{"formula": "(100)-oriented silicon with 13.5 × 10¹⁴ fluorine atoms/cm² added to its bare p(2×2) asymmetric-dimer surface", "case": "one impact of a neutral 50 eV Ar atom, θ = 0°, impact point 0.1 Å from the uppermost Si atom, impact parameters 1.30 Å and 1.50 Å to two F atoms at +0.8 Å and +0.6 Å relative to the top, Ts = 0 K", "xc": "r2SCAN+rVV10 on r2SCAN geometries", "remark": "not checked against measurements; the slab is thin for this impact; one trajectory, not a mean", "permanent energy change of the relaxed substrate and any sputtered or scattered species at rest, referenced to the unbombarded substrate and free projectile [eV]": 7.30}
{"formula": "F- and NH-containing amorphous Si3N4 after atomic rearrangement", "case": "one impact of a neutral 5 eV O atom, impinging along the normal, aimed 0.1 Å from the highest Si, with the line 0.69 Å from an F atom 0.6 Å over the top and 0.10 Å from an Si atom 0.8 Å under the top, surface at 0 K", "xc": "PBEsol on r2SCAN geometries", "remark": "not checked against measurements; one trajectory, not a mean; a learned potential made the glass", "post-impact energy change, relaxed slab holding the O plus departed species at rest, referenced to the pristine slab plus free projectile [eV]": -3.47}
{"formula": "clean (0001) surface of ruthenium", "case": "one impact of a neutral 75 eV Ar atom, normally incident on a substrate at 0 K, aimed 0.1 Å off the outermost ruthenium atom, along a line 0.10 Å from top-layer ruthenium and 1.48 Å from ruthenium 2.0 Å beneath the top", "xc": "RPBE on r2SCAN geometries", "remark": "not checked against measurements; not converged with the k-mesh; one trajectory, not a mean", "permanent energy change of the relaxed substrate and any sputtered or scattered species at rest, referenced to the unbombarded substrate and free projectile [eV]": 5.43}
{"formula": "clean W(110) dosed with 7.1 Cl atoms per nm²", "case": "one impact of a neutral 25 eV Ar atom, incident along the normal, aimed at a point 0.1 Å from the highest atom, which is Cl, on a line that passes 0.08 Å from Cl 1.9 Å above the top and 1.30 Å from W 0.1 Å below the top, slab at 0 K", "xc": "r2SCAN+rVV10 on r2SCAN geometries", "remark": "not checked against measurements; one trajectory, not a mean; too near zero to tell its sign", "permanent energy change of the relaxed substrate and any sputtered or scattered species at rest, referenced to the unbombarded substrate and free projectile [eV]": 0.11}